Task: estimate the binary-encounter-Bethe (BEB) theory on Hartree-Fock orbitals with an ωB97M-V threshold result for gaseous SeH(SH) (name: hydrido(sulfanyl)selenium) (remark: not checked against measurements).
Answer: peak total electron-impact ionization cross section 8.65 Å² and electron energy at the peak of the ionization cross section 60 eV